HSE06 hybrid DFT predicts that nitrogen vacancy near the interface of (0001)-oriented Al0.25Ga0.75N with Al2O3 (Ga-face (0001) Al0.25Ga0.75N/Al2O3 interface 1, 4.0 Å on the Al0.25Ga0.75N side, bonded to 2 Al + 2 Ga) (remark: one site in one model; a metastable level; this method missed its lab check) has a (+3/+2) charge transition level above the VBM of Al0.25Ga0.75N of 0.62 eV, an E_CBM(Al0.25Ga0.75N) − ε(+3/+2) of 3.10 eV, a (+3/+2) charge transition level above the VBM of amorphous Al2O3 of 0.83 eV, a depth of the (+3/+2) defect level below the conduction band edge of amorphous Al2O3 of 4.61 eV, a (+2/+1) charge transition level above the VBM of Al0.25Ga0.75N of 0.60 eV and an E_CBM(Al0.25Ga0.75N) − ε(+2/+1) of 3.12 eV.
HISS predicts that near-interface V_N, Si3N4 on the polar faces of Al0.25Ga0.75N (5.3 Å deep in a-Si3N4 on N-face Al0.25Ga0.75N (000-1), interface 2, 3 Si neighbours) (remark: one site in one model; one charge is only metastable; includes a wider rearrangement of the stack; a lower state of another sort isn't counted; the same calculation in HSE06 missed its lab check) has a (+1/0) charge transition level above the VBM of Al0.25Ga0.75N of 5.39 eV.
TASK predicts that an N dangling bond (backed by three Ga) near the interface of SiO2 on the polar faces of Al0.25Ga0.75N (1.1 Å into the Al0.25Ga0.75N from interface 2, the N face, (000-1), of Al0.25Ga0.75N against SiO2) (remark: one site in one model; the same calculation in HSE06 failed its lab check on Si and SiC) has a (0/-1) charge transition level above the VBM of Al0.25Ga0.75N of 1.45 eV.